DFT results

According to TASK, V_O with added N near the a-HfO2/a-In2O3 interface (0.0 Å into the a-HfO2 from interface 1) (remark: one site in one model; a metastable level in HSE06; includes a wider rearrangement of the stack; the same calculation in HSE06 missed its lab check) has a transition level above valence band of amorphous In2O3 (+3/+2) of 0.95 eV and a transition level above valence band of amorphous In2O3 (+2/+1) of 1.11 eV.